Calculated properties

[r2SCAN] monoclinic RaSrP6 (space group Cm): distance to the convex hull = 54 meV per atom, cohesive energy Ec = 3.67 eV per atom, ρ_calc = 4.24 g/cm^3, formation energy per atom including spin-orbit coupling = -0.726 eV per atom
[r²SCAN+U] orthorhombic CsPuTaO6 (space group Imma): largest local spin moment inside an integration sphere = 2.12 Bohr magnetons, total energy of the lowest non-AM ordering minus that of the lowest AM ordering = -2.5 meV per magnetic atom
[r²SCAN+rVV10] Cs2RaBr4 (space group I-42d): volume per atom = 39 Å³ per atom
[r2SCAN] rhombohedral Ir2ZnIn4 (space group R-3m): average Bader volume per Ir atom = 25.2 Å^3, average Bader volume per Zn atom = 18.7 Å^3, average Bader volume per In atom = 20.7 Å^3
[r²SCAN shifted to the HSE06 gap] Rb2CaPuO6 (space group Fm-3m): refractive index in the long-wavelength limit = 2.05, high-frequency relative permittivity = 4.22, index of refraction at 589 nm = 2.17, threshold energy for direct absorption of 1 per micrometer = 3.48 eV, calculated offset of the absorption onset above the band gap = 1.05 eV, threshold energy for direct absorption of 10 per micrometer = 3.52 eV
[r2SCAN] tetragonal dysprosium diselenide (space group P4/nmm): N(EF) = 0.13 per eV per atom
[r2SCAN] monoclinic Y2Co3Si5 (space group C2/c): bulk modulus = 148 GPa
[r²SCAN+rVV10] monoclinic NiV2Se6 (space group C2/m): Ni–Se nearest-neighbor distance = 2.29 Å, V–Se nearest-neighbor distance = 2.48 Å
[r²SCAN+rVV10] orthorhombic Rb2LiPS4 (space group Fddd): volume per atom = 27 Å³ per atom
[r²SCAN+U shifted to the HSE06 gap] Mg2Co3O8 (space group P63mc): refractive index in the long-wavelength limit = 2.58, high-frequency relative permittivity = 6.64, index of refraction at 589 nm = 2.98, long-wavelength Δn = 0.388, Δn(589 nm) = 0.601, threshold energy for direct absorption of 1 per micrometer = 2.30 eV
[r2SCAN] CaAu2Al2 (space group P4/nmm): optical dielectric constant (real part, 633 nm) = -13, imaginary part of the dielectric function at 633 nm = 13
[r2SCAN] monoclinic ScZr3P4 (space group P2/c): elastic constant C46 = 37.9 GPa